Computed values

Compound, Case, Theory, Remark, Core-level Hf 4f7/2 binding-energy shift (relative to the substrate's own line) [eV], Initial-state part of the Hf 4f7/2 shift (relative to the substrate's own line) [eV], Final-state (screening) part of the Hf 4f7/2 shift (relative to the substrate's own line) [eV]
pristine (001) facet of m-HfO2, "surface Hf atom (bonded to 5 O, and to 2 F of the adsorbate; 0.9 Å below the adsorbate-free surface's top heavy atom) beside intact adsorbed MoF6, coverage 0.95 per nm²", r2SCAN ΔSCF on r2SCAN+rVV10 geometries, "its lab check passed, but had no case like this; the surface is metastable, as it has a lower form; partly dissociated, with a bond stretched by over 18%; at best metastable, as a reacted form is lower; a bond of the surface opens; less sure for a transition metal in a compound", 0.52, 0.33, 0.19